Relaxed structures from a DFT study of Ar on Nb's site at the 1/2⟨111⟩ edge dislocation in Nb (Im-3m)

They can include metastable forms and reference structures, such as a clean host or a free molecule. Learned potentials proposed many of the starting structures, and made any amorphous part.

The defect in the dipole's cell (ArNb413), relaxed in PBEsol with the first 230 atoms held:
414
Lattice="32.6508 0 0 0.5205 27.8185 -2.6723 0 0 8.0168" pbc="T T T"
Nb 3.41 17.716 -1.375
Nb 6.192 17.789 -1.361
Nb 11.879 22.409 -1.353
Nb 14.924 26.809 -1.356
Nb 11.954 26.943 -1.353
Nb 9.033 27.004 -1.351
Nb 8.995 17.804 -1.336
Nb 11.789 17.762 -1.32
Nb 3.279 22.367 -1.34
Nb 6.155 22.422 -1.344
Nb 9.017 22.437 -1.348
Nb 3.171 26.859 -1.346
Nb 6.121 26.969 -1.348
Nb 3.302 5.685 -0.053
Nb 6.39 5.885 -0.086
Nb 0.581 1.146 -0.026
Nb 15.481 1.141 0.003
Nb 3.584 1.307 -0.032
Nb 12.477 1.31 0.004
Nb 6.557 1.438 -0.029
Nb 9.505 1.443 -0.002
Nb 21.5 5.403 -0.008
Nb 24.36 5.384 -0.013
Nb 27.224 5.407 -0.016
Nb 18.624 5.462 0.002
Nb 30.104 5.469 -0.021
Nb 0.351 5.561 -0.037
Nb 15.724 5.557 0.021
Nb 12.765 5.692 0.037
Nb 18.805 10.137 -0.041
Nb 16.091 10.279 -0.03
Nb 32.67 10.267 0.012
Nb 2.693 10.448 0
Nb 13.425 10.468 -0.014
Nb 5.356 10.669 -0.003
Nb 10.761 10.688 -0.009
Nb 8.059 10.792 -0.005
Nb 2.559 15.285 -0.034
Nb 13.566 15.306 0.016
Nb 5.293 15.411 -0.029
Nb 10.831 15.423 0.014
Nb 8.061 15.461 -0.008
Nb 5.227 20.105 -0.019
Nb 8.063 20.132 -0.009
Nb 10.899 20.116 -0.001
Nb 2.25 24.59 0.007
Nb 13.863 24.626 -0.031
Nb 5.172 24.683 -0.001
Nb 8.065 24.728 -0.011
Nb 10.952 24.707 -0.021
Nb 9.659 5.895 0.06
Nb 4.67 8.166 1.25
Nb 7.227 8.385 1.241
Nb 20.5 3.145 1.339
Nb 17.57 3.249 1.349
Nb 29.187 3.184 1.31
Nb 32.135 3.3 1.299
Nb 2.482 3.455 1.286
Nb 5.515 3.633 1.29
Nb 8.533 3.694 1.328
Nb 20.587 7.726 1.312
Nb 23.418 7.691 1.316
Nb 26.255 7.699 1.328
Nb 29.085 7.746 1.334
Nb 17.778 7.8 1.318
Nb 31.895 7.833 1.331
Nb 15.009 7.916 1.344
Nb 2.006 7.959 1.305
Nb 1.711 12.812 1.332
Nb 15.299 12.77 1.318
Nb 4.395 12.996 1.317
Nb 12.624 12.958 1.338
Nb 7.131 13.103 1.322
Nb 9.905 13.091 1.343
Nb 4.333 17.747 1.3
Nb 7.125 17.8 1.319
Nb 9.928 17.796 1.343
Nb 4.239 22.39 1.33
Nb 7.11 22.431 1.327
Nb 9.97 22.432 1.323
Nb 12.837 22.391 1.317
Nb 1.178 26.762 1.334
Nb 4.16 26.903 1.324
Nb 12.938 26.906 1.319
Nb 7.095 26.991 1.324
Nb 10.002 26.994 1.32
Nb 14.587 3.4 1.363
Nb 11.556 3.588 1.361
Nb 12.324 8.103 1.392
Nb 9.76 8.363 1.449
Nb 12.713 17.734 1.354
Nb 1.583 1.199 2.643
Nb 4.579 1.356 2.639
Nb 7.54 1.46 2.65
Nb 31.067 5.497 2.647
Nb 1.327 5.598 2.631
Nb 4.307 5.744 2.611
Nb 7.445 5.911 2.619
Nb 16.988 10.227 2.637
Nb 3.465 15.334 2.638
Nb 6.213 15.436 2.649
Nb 3.344 20.066 2.65
Nb 11.918 24.685 2.648
Nb 31.23 1.042 2.654
Nb 16.484 1.085 2.673
Nb 13.477 1.254 2.675
Nb 10.491 1.409 2.674
Nb 19.585 5.438 2.669
Nb 22.454 5.392 2.662
Nb 25.314 5.388 2.658
Nb 28.182 5.424 2.655
Nb 16.697 5.521 2.687
Nb 13.761 5.641 2.702
Nb 10.708 5.841 2.738
Nb 30.86 10.171 2.688
Nb 0.913 10.322 2.68
Nb 14.311 10.4 2.653
Nb 3.578 10.52 2.668
Nb 11.655 10.622 2.663
Nb 6.257 10.727 2.669
Nb 8.96 10.781 2.669
Nb 11.748 15.392 2.689
Nb 8.987 15.458 2.673
Nb 6.172 20.118 2.656
Nb 9.008 20.131 2.667
Nb 11.842 20.102 2.672
Nb 3.228 24.626 2.676
Nb 6.139 24.705 2.668
Nb 9.026 24.729 2.659
Nb 5.519 8.267 3.889
Nb 27.246 3.13 3.988
Nb 18.552 3.208 4.018
Nb 30.165 3.218 3.98
Nb 0.478 3.348 3.967
Nb 15.587 3.345 4.031
Nb 3.492 3.516 3.958
Nb 12.568 3.525 4.036
Nb 6.523 3.672 3.973
Nb 9.539 3.677 4.014
Nb 21.529 7.71 3.985
Nb 24.364 7.689 3.992
Nb 27.2 7.711 4.003
Nb 18.711 7.77 3.987
Nb 30.025 7.771 4.008
Nb 0.172 7.871 3.996
Nb 15.926 7.873 4.006
Nb 2.905 8.016 3.965
Nb 13.208 8.029 4.043
Nb 8.07 8.384 3.988
Nb 2.602 12.876 4
Nb 13.518 12.897 4.004
Nb 5.299 13.046 3.986
Nb 8.057 13.111 4.001
Nb 10.819 13.059 4.019
Nb 5.261 17.772 3.977
Nb 8.06 17.805 4
Nb 10.86 17.782 4.021
Nb 5.198 22.408 4.001
Nb 8.063 22.436 3.999
Nb 10.923 22.423 3.994
Nb 2.176 26.812 4.002
Nb 5.144 26.94 3.997
Nb 13.928 26.86 3.991
Nb 8.065 27.003 3.995
Nb 10.976 26.972 3.992
Nb 10.613 8.295 4.126
Nb 32.231 1.093 5.322
Nb 14.479 1.197 5.348
Nb 2.585 1.254 5.315
Nb 5.571 1.402 5.312
Nb 11.483 1.362 5.349
Nb 8.523 1.462 5.334
Nb 20.543 5.418 5.339
Nb 23.407 5.386 5.333
Nb 26.268 5.395 5.329
Nb 29.142 5.445 5.326
Nb 32.032 5.528 5.313
Nb 2.31 5.639 5.299
Nb 5.342 5.82 5.266
Nb 17.893 10.18 5.306
Nb 15.199 10.337 5.321
Nb 1.804 10.383 5.349
Nb 12.541 10.544 5.335
Nb 4.464 10.599 5.34
Nb 9.86 10.743 5.339
Nb 7.158 10.771 5.339
Nb 4.376 15.377 5.312
Nb 7.136 15.454 5.328
Nb 4.285 20.088 5.324
Nb 7.117 20.128 5.332
Nb 9.954 20.126 5.343
Nb 12.782 20.083 5.344
Nb 4.203 24.656 5.346
Nb 7.102 24.72 5.337
Nb 9.988 24.722 5.328
Nb 12.888 24.658 5.317
Nb 17.661 5.49 5.352
Nb 14.746 5.596 5.37
Nb 11.752 5.76 5.393
Nb 8.58 5.912 5.356
Nb 31.768 10.217 5.36
Nb 9.91 15.445 5.353
Nb 12.66 15.353 5.362
Nb 31.147 3.257 6.648
Nb 1.477 3.4 6.634
Nb 4.504 3.579 6.631
Nb 3.794 8.084 6.621
Nb 6.368 8.347 6.551
Nb 19.529 3.174 6.687
Nb 28.215 3.155 6.657
Nb 16.581 3.294 6.699
Nb 13.58 3.459 6.709
Nb 10.547 3.64 6.699
Nb 7.53 3.692 6.659
Nb 19.647 7.746 6.658
Nb 22.473 7.699 6.658
Nb 25.31 7.691 6.669
Nb 28.143 7.726 6.677
Nb 16.848 7.834 6.669
Nb 30.961 7.8 6.679
Nb 1.093 7.912 6.66
Nb 14.101 7.968 6.701
Nb 8.903 8.386 6.742
Nb 0.82 12.751 6.68
Nb 14.409 12.833 6.669
Nb 3.497 12.938 6.667
Nb 11.725 13.014 6.689
Nb 6.211 13.083 6.66
Nb 8.982 13.107 6.681
Nb 11.458 8.194 6.768
Nb 23.661 21.984 -1.456
Nb 22.573 17.066 -1.384
Nb 30.63 17.415 -1.361
Nb 0.665 17.586 -1.374
Nb 20.618 22.085 -1.388
Nb 17.663 22.242 -1.374
Nb 14.756 22.336 -1.36
Nb 20.925 26.485 -1.364
Nb 17.924 26.645 -1.362
Nb 25.251 17.035 -1.339
Nb 27.959 17.201 -1.334
Nb 19.924 17.321 -1.348
Nb 17.253 17.5 -1.337
Nb 14.547 17.66 -1.319
Nb 27.129 21.986 -1.309
Nb 30.133 22.16 -1.327
Nb 33.043 22.276 -1.334
Nb 23.888 26.362 -1.348
Nb 26.84 26.404 -1.321
Nb 29.827 26.55 -1.326
Nb 32.831 26.712 -1.335
Nb 21.896 19.541 -0.146
Nb 24.353 0.813 -0.009
Nb 21.438 0.86 -0.005
Nb 27.271 0.868 -0.01
Nb 18.48 0.982 -0.005
Nb 30.233 0.993 -0.014
Nb 21.571 10.045 -0.04
Nb 24.37 10.011 -0.018
Nb 27.173 10.041 0.007
Nb 29.946 10.129 0.017
Nb 24.377 14.704 -0.018
Nb 21.628 14.776 -0.033
Nb 27.134 14.759 -0.001
Nb 29.836 14.927 -0.01
Nb 18.933 14.95 -0.021
Nb 16.258 15.136 0
Nb 32.514 15.111 -0.026
Nb 19.244 19.801 -0.041
Nb 29.528 19.772 0.014
Nb 32.239 19.932 -0.016
Nb 2.404 20.037 -0.023
Nb 16.532 19.959 -0.011
Ar 24.399 19.986 -0.05
Nb 13.719 20.058 -0.002
Nb 22.865 24.146 -0.03
Nb 25.885 24.13 0.009
Nb 19.825 24.32 -0.043
Nb 28.925 24.287 0.021
Nb 16.816 24.495 -0.038
Nb 31.938 24.457 0.015
Nb 26.886 19.51 0.119
Nb 23.396 3.094 1.327
Nb 26.28 3.109 1.318
Nb 20.688 12.439 1.29
Nb 23.448 12.36 1.306
Nb 26.225 12.373 1.336
Nb 28.979 12.469 1.348
Nb 17.977 12.588 1.302
Nb 31.685 12.631 1.341
Nb 26.196 17.048 1.348
Nb 23.516 17.056 1.303
Nb 20.815 17.228 1.301
Nb 28.85 17.296 1.316
Nb 18.145 17.441 1.332
Nb 31.523 17.473 1.308
Nb 1.577 17.638 1.295
Nb 15.46 17.611 1.348
Nb 21.626 22.008 1.279
Nb 18.624 22.19 1.301
Nb 31.094 22.21 1.348
Nb 1.356 22.307 1.335
Nb 15.719 22.307 1.307
Nb 21.919 26.426 1.305
Nb 24.877 26.359 1.33
Nb 27.832 26.459 1.348
Nb 18.925 26.587 1.308
Nb 30.827 26.605 1.343
Nb 15.92 26.757 1.313
Nb 25.053 21.969 1.433
Nb 28.127 22.056 1.361
Nb 22.5 10.027 2.639
Nb 19.72 10.096 2.63
Nb 22.53 14.724 2.636
Nb 19.823 14.885 2.64
Nb 0.755 15.174 2.644
Nb 22.666 19.444 2.552
Nb 20.13 19.739 2.603
Nb 20.834 24.255 2.626
Nb 17.807 24.442 2.629
Nb 14.839 24.588 2.639
Nb 22.415 0.832 2.666
Nb 25.323 0.824 2.662
Nb 19.474 0.929 2.665
Nb 28.252 0.903 2.663
Nb 25.306 10.014 2.662
Nb 28.102 10.062 2.684
Nb 25.291 14.701 2.662
Nb 28.046 14.807 2.676
Nb 30.729 14.99 2.656
Nb 17.149 15.073 2.666
Nb 14.467 15.255 2.684
Nb 27.744 19.64 2.728
Nb 30.416 19.843 2.67
Nb 17.427 19.919 2.662
Nb 0.531 19.971 2.65
Nb 14.651 20.029 2.669
Nb 23.894 24.136 2.667
Nb 26.907 24.181 2.696
Nb 29.937 24.351 2.694
Nb 32.932 24.504 2.684
Nb 25.196 19.399 2.771
Nb 22.71 21.945 3.922
Nb 21.468 3.12 4.009
Nb 24.355 3.092 3.998
Nb 24.374 12.348 3.99
Nb 21.603 12.402 3.965
Nb 27.147 12.393 4.017
Nb 18.878 12.535 3.97
Nb 29.881 12.52 4.018
Nb 16.19 12.708 3.985
Nb 32.578 12.69 4.011
Nb 24.382 17.004 3.991
Nb 21.692 17.148 3.971
Nb 27.077 17.126 4.012
Nb 19.032 17.378 4
Nb 29.742 17.352 3.986
Nb 32.416 17.535 3.974
Nb 16.36 17.56 4.015
Nb 2.49 17.679 3.967
Nb 13.633 17.699 4.027
Nb 29.128 22.119 4.024
Nb 19.625 22.15 3.965
Nb 32.078 22.243 4.013
Nb 2.318 22.339 4.004
Nb 16.682 22.274 3.976
Nb 13.795 22.366 3.987
Nb 22.905 26.389 3.981
Nb 25.86 26.376 4.018
Nb 19.926 26.533 3.977
Nb 28.829 26.5 4.022
Nb 16.922 26.701 3.984
Nb 31.829 26.658 4.013
Nb 26.024 21.923 4.071
Nb 23.584 19.415 5.199
Nb 23.385 0.816 5.337
Nb 26.296 0.846 5.334
Nb 20.459 0.89 5.339
Nb 29.241 0.949 5.333
Nb 17.484 1.031 5.342
Nb 23.436 10.015 5.318
Nb 26.243 10.025 5.343
Nb 20.643 10.067 5.302
Nb 23.464 14.706 5.317
Nb 26.227 14.71 5.344
Nb 20.718 14.825 5.308
Nb 28.944 14.864 5.344
Nb 18.042 15.013 5.332
Nb 31.623 15.05 5.324
Nb 1.656 15.232 5.313
Nb 21.034 19.67 5.262
Nb 18.355 19.872 5.318
Nb 31.344 19.891 5.327
Nb 1.47 20.005 5.322
Nb 15.59 19.997 5.341
Nb 24.856 24.13 5.332
Nb 21.839 24.208 5.298
Nb 18.812 24.388 5.299
Nb 15.824 24.543 5.309
Nb 29.028 10.09 5.359
Nb 15.368 15.198 5.351
Nb 26.117 19.413 5.429
Nb 28.646 19.708 5.387
Nb 27.916 24.223 5.367
Nb 30.944 24.404 5.363
Nb 1.27 24.55 5.354
Nb 22.523 12.379 6.644
Nb 19.777 12.483 6.638
Nb 22.433 3.103 6.677
Nb 25.317 3.098 6.667
Nb 25.299 12.355 6.673
Nb 28.066 12.427 6.695
Nb 17.081 12.649 6.652
Nb 30.786 12.571 6.689

The defect in the dipole's cell (ArNb413), relaxed in PBEsol with the first 230 atoms held:
414
Lattice="32.6508 0 0 0.5205 27.8185 -2.6723 0 0 8.0168" pbc="T T T"
Nb 3.41 17.716 -1.375
Nb 6.192 17.789 -1.361
Nb 11.879 22.409 -1.353
Nb 11.954 26.943 -1.353
Nb 9.033 27.004 -1.351
Nb 8.995 17.804 -1.336
Nb 11.789 17.762 -1.32
Nb 3.279 22.367 -1.34
Nb 6.155 22.422 -1.344
Nb 9.017 22.437 -1.348
Nb 32.827 26.71 -1.335
Nb 3.171 26.859 -1.346
Nb 6.121 26.969 -1.348
Nb 3.302 5.685 -0.053
Nb 6.39 5.885 -0.086
Nb 30.233 0.993 -0.014
Nb 0.581 1.146 -0.026
Nb 15.481 1.141 0.003
Nb 3.584 1.307 -0.032
Nb 12.477 1.31 0.004
Nb 6.557 1.438 -0.029
Nb 9.505 1.443 -0.002
Nb 21.5 5.403 -0.008
Nb 24.36 5.384 -0.013
Nb 27.224 5.407 -0.016
Nb 18.624 5.462 0.002
Nb 30.104 5.469 -0.021
Nb 0.351 5.561 -0.037
Nb 15.724 5.557 0.021
Nb 12.765 5.692 0.037
Nb 29.946 10.129 0.016
Nb 16.091 10.279 -0.03
Nb 32.67 10.267 0.012
Nb 2.693 10.448 0
Nb 13.425 10.468 -0.014
Nb 5.356 10.669 -0.003
Nb 10.761 10.688 -0.009
Nb 8.059 10.792 -0.005
Nb 2.559 15.285 -0.034
Nb 5.293 15.411 -0.029
Nb 10.831 15.423 0.014
Nb 8.061 15.461 -0.008
Nb 2.405 20.04 -0.023
Nb 5.227 20.105 -0.019
Nb 8.063 20.132 -0.009
Nb 10.899 20.116 -0.001
Nb 2.25 24.59 0.007
Nb 5.172 24.683 -0.001
Nb 8.065 24.728 -0.011
Nb 10.952 24.707 -0.021
Nb 9.659 5.895 0.06
Nb 4.67 8.166 1.25
Nb 7.227 8.385 1.241
Nb 26.281 3.11 1.319
Nb 17.57 3.249 1.349
Nb 29.187 3.184 1.31
Nb 32.135 3.3 1.299
Nb 2.482 3.455 1.286
Nb 5.515 3.633 1.29
Nb 8.533 3.694 1.328
Nb 20.587 7.726 1.312
Nb 23.418 7.691 1.316
Nb 26.255 7.699 1.328
Nb 29.085 7.746 1.334
Nb 17.778 7.8 1.318
Nb 31.895 7.833 1.331
Nb 15.009 7.916 1.344
Nb 2.006 7.959 1.305
Nb 1.711 12.812 1.332
Nb 4.395 12.996 1.317
Nb 12.624 12.958 1.338
Nb 7.131 13.103 1.322
Nb 9.905 13.091 1.343
Nb 4.333 17.747 1.3
Nb 7.125 17.8 1.319
Nb 9.928 17.796 1.343
Nb 4.239 22.39 1.33
Nb 7.11 22.431 1.327
Nb 9.97 22.432 1.323
Nb 1.178 26.762 1.334
Nb 4.16 26.903 1.324
Nb 12.938 26.906 1.319
Nb 7.095 26.991 1.324
Nb 10.002 26.994 1.32
Nb 14.587 3.4 1.363
Nb 11.556 3.588 1.361
Nb 12.324 8.103 1.392
Nb 9.76 8.363 1.449
Nb 1.583 1.199 2.643
Nb 4.579 1.356 2.639
Nb 7.54 1.46 2.65
Nb 31.067 5.497 2.647
Nb 1.327 5.598 2.631
Nb 4.307 5.744 2.611
Nb 7.445 5.911 2.619
Nb 16.988 10.227 2.637
Nb 3.465 15.334 2.638
Nb 6.213 15.436 2.649
Nb 3.344 20.066 2.65
Nb 11.918 24.685 2.648
Nb 31.23 1.042 2.654
Nb 13.477 1.254 2.675
Nb 10.491 1.409 2.674
Nb 19.585 5.438 2.669
Nb 22.454 5.392 2.662
Nb 25.314 5.388 2.658
Nb 28.182 5.424 2.655
Nb 16.697 5.521 2.687
Nb 13.761 5.641 2.702
Nb 10.708 5.841 2.738
Nb 30.86 10.171 2.688
Nb 0.913 10.322 2.68
Nb 14.311 10.4 2.653
Nb 3.578 10.52 2.668
Nb 11.655 10.622 2.663
Nb 6.257 10.727 2.669
Nb 8.96 10.781 2.669
Nb 11.748 15.392 2.689
Nb 8.987 15.458 2.673
Nb 6.172 20.118 2.656
Nb 9.008 20.131 2.667
Nb 11.842 20.102 2.672
Nb 3.228 24.626 2.676
Nb 6.139 24.705 2.668
Nb 9.026 24.729 2.659
Nb 5.519 8.267 3.889
Nb 27.246 3.13 3.988
Nb 18.552 3.208 4.018
Nb 30.165 3.218 3.98
Nb 0.478 3.348 3.967
Nb 15.587 3.345 4.031
Nb 3.492 3.516 3.958
Nb 12.568 3.525 4.036
Nb 6.523 3.672 3.973
Nb 9.539 3.677 4.014
Nb 21.529 7.71 3.985
Nb 24.364 7.689 3.992
Nb 27.2 7.711 4.003
Nb 18.711 7.77 3.987
Nb 30.025 7.771 4.008
Nb 0.172 7.871 3.996
Nb 15.926 7.873 4.006
Nb 2.905 8.016 3.965
Nb 13.208 8.029 4.043
Nb 8.07 8.384 3.988
Nb 32.579 12.689 4.011
Nb 2.602 12.876 4
Nb 13.518 12.897 4.004
Nb 5.299 13.046 3.986
Nb 8.057 13.111 4.001
Nb 10.819 13.059 4.019
Nb 2.492 17.678 3.969
Nb 5.261 17.772 3.977
Nb 8.06 17.805 4
Nb 10.86 17.782 4.021
Nb 2.317 22.342 4.008
Nb 5.198 22.408 4.001
Nb 8.063 22.436 3.999
Nb 10.923 22.423 3.994
Nb 2.176 26.812 4.002
Nb 5.144 26.94 3.997
Nb 13.928 26.86 3.991
Nb 8.065 27.003 3.995
Nb 10.976 26.972 3.992
Nb 10.613 8.295 4.126
Nb 32.231 1.093 5.322
Nb 14.479 1.197 5.348
Nb 2.585 1.254 5.315
Nb 5.571 1.402 5.312
Nb 11.483 1.362 5.349
Nb 8.523 1.462 5.334
Nb 20.543 5.418 5.339
Nb 23.407 5.386 5.333
Nb 26.268 5.395 5.329
Nb 29.142 5.445 5.326
Nb 32.032 5.528 5.313
Nb 2.31 5.639 5.299
Nb 5.342 5.82 5.266
Nb 17.893 10.18 5.306
Nb 15.199 10.337 5.321
Nb 1.804 10.383 5.349
Nb 12.541 10.544 5.335
Nb 4.464 10.599 5.34
Nb 9.86 10.743 5.339
Nb 7.158 10.771 5.339
Nb 1.658 15.23 5.313
Nb 4.376 15.377 5.312
Nb 7.136 15.454 5.328
Nb 4.285 20.088 5.324
Nb 7.117 20.128 5.332
Nb 9.954 20.126 5.343
Nb 4.203 24.656 5.346
Nb 7.102 24.72 5.337
Nb 9.988 24.722 5.328
Nb 12.888 24.658 5.317
Nb 17.661 5.49 5.352
Nb 14.746 5.596 5.37
Nb 11.752 5.76 5.393
Nb 8.58 5.912 5.356
Nb 29.026 10.093 5.359
Nb 31.768 10.217 5.36
Nb 9.91 15.445 5.353
Nb 12.66 15.353 5.362
Nb 31.147 3.257 6.648
Nb 1.477 3.4 6.634
Nb 4.504 3.579 6.631
Nb 3.794 8.084 6.621
Nb 6.368 8.347 6.551
Nb 19.529 3.174 6.687
Nb 28.215 3.155 6.657
Nb 16.581 3.294 6.699
Nb 13.58 3.459 6.709
Nb 10.547 3.64 6.699
Nb 7.53 3.692 6.659
Nb 19.647 7.746 6.658
Nb 22.473 7.699 6.658
Nb 25.31 7.691 6.669
Nb 28.143 7.726 6.677
Nb 16.848 7.834 6.669
Nb 30.961 7.8 6.679
Nb 1.093 7.912 6.66
Nb 14.101 7.968 6.701
Nb 8.903 8.386 6.742
Nb 0.82 12.751 6.68
Nb 14.409 12.833 6.669
Nb 3.497 12.938 6.667
Nb 11.725 13.014 6.689
Nb 6.211 13.083 6.66
Nb 8.982 13.107 6.681
Nb 11.458 8.194 6.768
Nb 22.609 17.108 -1.363
Nb 27.954 17.238 -1.359
Nb 19.919 17.29 -1.363
Nb 30.623 17.419 -1.366
Nb 0.666 17.592 -1.378
Nb 20.652 22.054 -1.39
Nb 17.658 22.231 -1.366
Nb 14.757 22.34 -1.36
Nb 20.928 26.469 -1.364
Nb 17.928 26.64 -1.36
Nb 14.924 26.809 -1.356
Nb 25.294 17.015 -1.326
Nb 17.245 17.497 -1.334
Nb 14.547 17.656 -1.32
Nb 27.118 22.002 -1.313
Nb 30.121 22.167 -1.323
Nb 33.044 22.272 -1.334
Nb 23.897 26.368 -1.343
Nb 26.842 26.421 -1.32
Nb 29.827 26.554 -1.326
Nb 23.965 21.97 -1.242
Nb 21.793 19.521 -0.108
Nb 19.223 19.793 -0.053
Nb 24.351 0.818 -0.005
Nb 21.439 0.854 -0.003
Nb 27.27 0.871 -0.008
Nb 18.483 0.974 -0.004
Nb 21.571 10.043 -0.039
Nb 24.373 10.011 -0.019
Nb 27.175 10.04 0.006
Nb 18.803 10.133 -0.042
Nb 24.369 14.696 -0.017
Nb 21.619 14.76 -0.037
Nb 27.14 14.768 0.003
Nb 18.926 14.939 -0.026
Nb 29.834 14.934 -0.016
Nb 16.254 15.132 -0.002
Nb 32.509 15.116 -0.028
Nb 13.564 15.306 0.015
Nb 24.322 19.383 0.049
Nb 29.507 19.789 0.001
Nb 32.252 19.931 -0.021
Nb 16.502 19.961 -0.003
Nb 13.715 20.06 0
Nb 25.904 24.144 0.02
Nb 22.891 24.16 0.001
Nb 19.838 24.309 -0.045
Nb 28.939 24.295 0.022
Nb 16.819 24.492 -0.038
Nb 31.944 24.457 0.016
Nb 13.862 24.626 -0.03
Nb 26.867 19.571 0.068
Nb 20.5 3.142 1.34
Nb 23.394 3.094 1.329
Nb 20.69 12.433 1.291
Nb 23.451 12.352 1.307
Nb 26.229 12.37 1.338
Nb 28.975 12.476 1.343
Nb 17.978 12.585 1.301
Nb 31.683 12.631 1.34
Nb 15.299 12.769 1.317
Nb 23.47 17.016 1.319
Nb 26.17 17.08 1.338
Nb 20.791 17.203 1.306
Nb 28.848 17.293 1.313
Nb 18.134 17.434 1.334
Nb 31.514 17.482 1.302
Nb 1.574 17.636 1.295
Nb 15.452 17.609 1.348
Nb 21.689 22 1.267
Nb 18.65 22.194 1.297
Nb 31.109 22.203 1.341
Nb 1.356 22.308 1.335
Nb 15.72 22.311 1.309
Nb 12.836 22.391 1.318
Nb 21.922 26.42 1.311
Nb 24.88 26.365 1.345
Nb 18.93 26.584 1.309
Nb 30.831 26.607 1.344
Nb 15.924 26.755 1.315
Nb 12.711 17.734 1.355
Nb 24.987 21.897 1.388
Nb 28.142 22.069 1.35
Nb 27.838 26.458 1.351
Nb 22.695 19.455 2.504
Nb 22.504 10.024 2.639
Nb 19.721 10.097 2.629
Nb 22.545 14.724 2.641
Nb 19.817 14.872 2.643
Nb 0.756 15.175 2.643
Nb 20.133 19.73 2.613
Nb 20.837 24.259 2.628
Nb 17.818 24.442 2.632
Nb 14.844 24.586 2.642
Nb 22.413 0.83 2.669
Nb 25.322 0.829 2.667
Nb 19.473 0.929 2.67
Nb 28.254 0.91 2.665
Nb 16.485 1.084 2.673
Nb 25.311 10.016 2.662
Nb 28.105 10.061 2.683
Nb 25.31 14.69 2.664
Nb 28.042 14.815 2.672
Nb 30.728 14.992 2.651
Nb 17.148 15.07 2.665
Nb 14.467 15.253 2.683
Nb 25.235 19.361 2.726
Nb 27.751 19.645 2.727
Nb 30.425 19.844 2.658
Nb 17.433 19.917 2.655
Nb 0.535 19.969 2.653
Nb 14.656 20.033 2.673
Nb 23.862 24.128 2.668
Nb 26.922 24.179 2.691
Nb 29.95 24.354 2.692
Nb 32.934 24.507 2.685
Nb 22.617 22.017 3.899
Nb 21.467 3.119 4.009
Nb 24.354 3.093 3.998
Nb 21.606 12.403 3.967
Nb 24.377 12.35 3.991
Nb 27.151 12.397 4.017
Nb 18.873 12.528 3.967
Nb 29.884 12.521 4.016
Nb 16.188 12.708 3.984
Nb 24.344 17.01 4.007
Nb 21.671 17.117 3.968
Nb 27.058 17.147 4.009
Nb 19.027 17.377 4.003
Nb 29.733 17.358 3.983
Nb 32.41 17.537 3.972
Nb 16.349 17.552 4.013
Nb 13.629 17.701 4.027
Nb 26.156 21.953 4.018
Nb 19.631 22.131 3.965
Nb 29.159 22.118 4.021
Nb 32.076 22.239 4.014
Nb 16.696 22.281 3.977
Nb 13.795 22.366 3.989
Nb 22.908 26.38 3.997
Nb 25.853 26.376 4.027
Nb 19.931 26.532 3.984
Nb 28.831 26.503 4.022
Nb 16.925 26.699 3.987
Nb 31.832 26.661 4.013
Nb 21.008 19.609 5.236
Ar 23.528 20.008 5.161
Nb 23.383 0.815 5.341
Nb 26.294 0.842 5.338
Nb 20.458 0.891 5.343
Nb 29.241 0.949 5.335
Nb 17.485 1.03 5.344
Nb 23.438 10.014 5.318
Nb 26.242 10.025 5.344
Nb 20.645 10.068 5.302
Nb 23.457 14.711 5.32
Nb 26.223 14.727 5.34
Nb 20.724 14.823 5.317
Nb 28.938 14.875 5.335
Nb 18.038 15.006 5.329
Nb 31.619 15.054 5.319
Nb 18.327 19.851 5.317
Nb 31.311 19.89 5.331
Nb 1.467 20.005 5.322
Nb 15.6 19.998 5.34
Nb 12.781 20.084 5.345
Nb 21.866 24.187 5.319
Nb 18.83 24.372 5.306
Nb 15.831 24.541 5.312
Nb 15.361 15.194 5.35
Nb 28.611 19.718 5.364
Nb 24.89 24.114 5.355
Nb 27.927 24.239 5.369
Nb 30.947 24.409 5.364
Nb 1.27 24.551 5.354
Nb 25.987 19.455 5.465
Nb 22.528 12.375 6.643
Nb 19.78 12.48 6.634
Nb 22.433 3.103 6.675
Nb 25.317 3.097 6.666
Nb 25.305 12.36 6.672
Nb 28.068 12.432 6.688
Nb 17.082 12.645 6.651
Nb 30.786 12.576 6.686
